First-principles data

Bi₂O₆PtSn [R3] (cell parameters taken from PtIn₂SnO₆) was studied in HSE06, where its computed band gap E_g equals 0.00 eV.

Within HISS, CoNi4Cu3 [Cmmm] is found to have a computed band gap E_g of 0.00 eV.